Calculated properties

| compound | symmetry | system | functional | remark | result |
|---|---|---|---|---|---|
| trigonal AlY3N4 | P3m1 | on the lattice of In3AlN4 | GGA-PBEsol | - | compression modulus 195 GPa |
| Y2In3N5 | R-3m | - | GGA-PBE | - | theoretical band gap 1.2 eV |
| CaSnO2 | - | sheet | GGA-PBE | - | theoretical band gap 1.9 eV |
| MgZnO2 | R-3m | +2% biaxial strain in the (0001) plane | GGA-PBE | without LO-TO splitting | ω_max(Γ) 504 cm⁻¹ |
| InAl2Bi3 | P3m1 | on the lattice of InAl2Sb3 | rVV10 | - | mean nearest-neighbor separation 3.056 Å; mean first-shell distance at the Bi site 3.381 Å |
| B1 HfC | - | +2% uniaxial strain along [001] | GGA-PBEsol | - | theoretical band gap 0.0 eV |
| tau-boride Co21Ti2B6 | - | - | GGA-PBE | - | formation energy from the elements -0.3 eV atom⁻¹ |
| monoclinic Sn3Ge4SeTe6 | Cm | -3% biaxial strain in the (001) plane, other dimensions held | r²SCAN | - | mean nearest-neighbor separation 2.832 Å; shortest Se–neighbor distance in the first coordination shell 2.634 Å; first-shell Se bond distance (max.) 3.189 Å |
| rhombohedral ScAuSbCl | R3m | at 1.5 GPa | PET-OMat-S (machine-learned potential) | - | volume 26 Å³ per atom |
| KSrFe4As4 | C2/m | -0.5% uniaxial strain along [001] | SevenNet-0 (machine-learned potential) | - | E_strain 0.109 meV/atom; applied uniaxial stress (σ > 0 for tension) -0.372 GPa |
| monoclinic NaBS2 | P21/c | +2.25% biaxial strain in the (001) plane | HSE06@PBE | - | theoretical min. direct gap 3.229 eV |
| trigonal GaY2N3 | P-3m1 | at 10 GPa | r²SCAN | - | theoretical min. direct gap 2.098 eV |
| Fe2STe | - | two-dimensional (2D) nanosheet, +4.8% uniaxial strain in its plane, at right angles to a shortest lattice vector | GGA-PBEsol | doubtful | E_strain 5.600 meV/atom; uniaxial stress (tension positive) 1.508 N/m |
| fluorite-type ScH2 | - | +1% biaxial strain in the (001) plane | GGA-PBEsol | - | lowest zone-center optical phonon frequency (negative if imaginary) 1005 cm⁻¹ |
| rhombohedral MgGaInO4 | R3m | +3.6% shear strain between [1-100] and [0001] | LDA | - | theoretical band gap 2.3 eV |
| cubic Ag6MgCl8 | Fm-3m | - | GFN1-xTB (tight binding) | doubtful | hole effective mass (harmonic mean over directions) 0.980 m0 |